Simulation summary

* three-step thermal ALD of rhodium on the Rh(111) surface with a Rh(hfacac)(CO)$_2$–CH$_3$CH$_2$I–H$_2$ pulse sequence, doses: 10 Pa for 2 s then 100 Pa for 10 s then 100 Pa for 10 s, with 5 s purges, hfac: hexafluoroacetylacetonate: a mean-field microkinetic model on optB88-vdW//rev-vdW-DF2 (worse than guessing on published processes) (remark: this model missed its lab check; the model has no sink for the precursor's carbon, so any that stays limits growth; self-limited growth) net areal density of Rh atoms added per cycle at 200 °C 3.2 atoms/nm², net areal density of Rh atoms added per cycle at 300 °C 3.3 atoms/nm², net areal density of Rh atoms added per cycle at 400 °C 2.9 atoms/nm²
* thermal ALD of RhSi on Si-terminated MnP-type RhSi(011) (axes b < a < c) from RhCp(CO)2, then SiH4, doses: 10 Pa for 2 s then 100 Pa for 10 s, with 5 s purges: a mean-field microkinetic model on optB88-vdW//rev-vdW-DF2 (worse than guessing on published processes) (remark: this model missed its lab check; the model has no sink for the precursor's carbon, so any that stays limits growth; no growth of RhSi, with solid SiC favoured; that may be false, as this functional puts deposition too far uphill; not yet steady) net areal density of Rh atoms added per cycle at 100 °C 0.00 atoms/nm², net areal density of Si atoms added per cycle at 100 °C 0.00 atoms/nm²